First-principles data

PtThSe2 (space group P3m1) / rev-vdW-DF2 / ΔH_f -1.13 eV atom⁻¹
Ca2Au4Ga3 (space group C2/m, No. 12) / r2SCAN / ΔH_f -0.56 eV atom⁻¹
Rb6Li2MnW6O24·12H2O (space group R-3m, No. 166) / r2SCAN+U+rVV10 / ΔH_f -1.71 eV atom⁻¹
Ag2Au3 (space group P4/m, No. 83) / PBEsol / ΔH_f -0.06 eV atom⁻¹
infinite-layer SrCuO2 (space group P4/mmm) / r2SCAN / ΔH_f -1.93 eV atom⁻¹
NaGaP (space group P-3m1, No. 164) / r2SCAN / ΔH_f -0.41 eV atom⁻¹
Sr2CaTi3O9 (space group P4/mmm, No. 123) / r2SCAN / ΔH_f -3.44 eV atom⁻¹
MnFe7 (space group Im-3m, No. 229) / r2SCAN / ΔH_f 0.06 eV atom⁻¹